Simulation summary

Ta2NbW3 (space group P4/mmm, no. 123) | DFT (r2SCAN) | lattice constant a: 3.228 Å | unit-cell parameter c: 9.672 Å | crystallographic density Dx: 16.58 g/cc | mean distance to the closest neighbouring atom: 2.793 Å | mean interatomic distance between tungsten and its 8 nearest neighbouring atoms: 2.794 Å
Cu2SiS3 (space group Imm2, no. 44) | DFT (r2SCAN) | lattice constant a: 3.634 Å | unit-cell edge length b: 10.92 Å | unit-cell parameter c: 5.274 Å | crystallographic density Dx: 3.990 g/cc | mean distance to the closest neighbouring atom: 2.182 Å | mean interatomic distance between sulfur and its 4 nearest neighbouring atoms: 2.248 Å [lab value: Cu2SiS3 (tetragonal): density 3.63 g/cm³ (300 K, low-temperature allotrope)]